Calculated properties

r²SCAN run on a-Ti0.5Zr0.5O1.45N0.36/4H-SiC stack (remark: a learned potential made the glass) finished: insulator density = 4.65 g/cm^3, relative permittivity of the insulating film at optical frequencies = 5.67
r²SCAN run on amorphous Sc0.6Si0.4O1.7 on 4H-SiC (remark: a learned potential made the glass) finished: insulator density = 2.99 g/cm^3, relative permittivity of the insulating film at optical frequencies = 3.14
r²SCAN run on a-Si0.8B0.2O1.63N0.18/GaN stack (remark: a learned potential made the glass) finished: insulator density = 2.25 g/cm^3, relative permittivity of the insulating film at optical frequencies = 2.28
r²SCAN run on a-Hf2Ta2O9/GaN stack (remark: a learned potential made the glass) finished: insulator density = 7.56 g/cm^3, relative permittivity of the insulating film at optical frequencies = 3.90
r²SCAN run on a-Be0.7Si0.3O1.3/GaN stack (remark: a learned potential made the glass) finished: insulator density = 2.30 g/cm^3, relative permittivity of the insulating film at optical frequencies = 2.39
r²SCAN run on amorphous Hf0.6B0.4O1.8 on 4H-SiC (remark: a learned potential made the glass) finished: insulator density = 6.43 g/cm^3, relative permittivity of the insulating film at optical frequencies = 3.33
r²SCAN run on a-Al0.6Si0.4N1.13/GaN stack (remark: a learned potential made the glass) finished: insulator density = 2.85 g/cm^3, relative permittivity of the insulating film at optical frequencies = 4.01
r²SCAN run on a-Al0.5Ti0.5O1.27N0.32/GaN stack (remark: a learned potential made the glass) finished: insulator density = 3.29 g/cm^3, relative permittivity of the insulating film at optical frequencies = 4.26
r²SCAN run on a-Hf0.9Er0.1O1.95/GaN stack (remark: a learned potential made the glass) finished: insulator density = 9.01 g/cm^3, relative permittivity of the insulating film at optical frequencies = 4.08
r²SCAN run on a-AlPrO3/GaN stack (remark: a learned potential made the glass) finished: insulator density = 4.97 g/cm^3, relative permittivity of the insulating film at optical frequencies = 3.45
r²SCAN run on a-Be2Ga2O5/GaN stack (remark: a learned potential made the glass) finished: insulator density = 3.87 g/cm^3, relative permittivity of the insulating film at optical frequencies = 2.96
r²SCAN run on a-In0.8Ta0.2O1.7/GaN stack (remark: a learned potential made the glass) finished: insulator density = 6.94 g/cm^3, relative permittivity of the insulating film at optical frequencies = 4.20
r²SCAN run on a-Ba0.8Zr0.2O1.2/GaN stack (remark: a learned potential made the glass) finished: insulator density = 5.00 g/cm^3, relative permittivity of the insulating film at optical frequencies = 3.48
r²SCAN run on a-SiO1.71N0.19/4H-SiC stack (remark: a learned potential made the glass) finished: insulator density = 2.29 g/cm^3, relative permittivity of the insulating film at optical frequencies = 2.27
r²SCAN run on amorphous Hf0.5Sc0.5O1.27N0.32 on 4H-SiC (remark: a learned potential made the glass) finished: insulator density = 6.71 g/cm^3, relative permittivity of the insulating film at optical frequencies = 4.62
r²SCAN run on a-Ta0.6Zr0.4O2.3/GaN stack (remark: a learned potential made the glass) finished: insulator density = 6.41 g/cm^3, relative permittivity of the insulating film at optical frequencies = 4.08
r²SCAN run on amorphous Hf0.9Mg0.1O1.9 on 4H-SiC (remark: a learned potential made the glass) finished: insulator density = 8.67 g/cm^3, relative permittivity of the insulating film at optical frequencies = 4.08
r²SCAN run on a-Al0.6Si0.4O1.03N0.44/GaN stack (remark: a learned potential made the glass) finished: insulator density = 2.58 g/cm^3, relative permittivity of the insulating film at optical frequencies = 2.73
r²SCAN run on a-Hf0.6La0.4O1.8/GaN stack (remark: a learned potential made the glass) finished: insulator density = 7.77 g/cm^3, relative permittivity of the insulating film at optical frequencies = 4.11
r²SCAN run on a-Al0.9In0.1O1.5/GaN stack (remark: a learned potential made the glass) finished: insulator density = 3.33 g/cm^3, relative permittivity of the insulating film at optical frequencies = 2.79
r²SCAN run on a-Ta0.7Al0.3O2.2/4H-SiC stack (remark: a learned potential made the glass) finished: insulator density = 5.95 g/cm^3, relative permittivity of the insulating film at optical frequencies = 3.36
r²SCAN run on a-La0.9Al0.1O1.5/4H-SiC stack (remark: a learned potential made the glass) finished: insulator density = 5.83 g/cm^3, relative permittivity of the insulating film at optical frequencies = 4.05
r²SCAN run on a-B0.8Ba0.2O1.4/4H-SiC stack (remark: a learned potential made the glass) finished: insulator density = 2.74 g/cm^3, relative permittivity of the insulating film at optical frequencies = 2.29
r²SCAN run on a-Al0.8B0.2N/GaN stack (remark: a learned potential made the glass) finished: insulator density = 2.73 g/cm^3, relative permittivity of the insulating film at optical frequencies = 4.05
r²SCAN run on amorphous B0.9La0.1O1.5 on GaN (remark: a learned potential made the glass) finished: insulator density = 2.35 g/cm^3, relative permittivity of the insulating film at optical frequencies = 2.28
r²SCAN run on a-Ti0.9Ga0.1O1.95/4H-SiC stack (remark: a learned potential made the glass) finished: insulator density = 3.49 g/cm^3, relative permittivity of the insulating film at optical frequencies = 4.62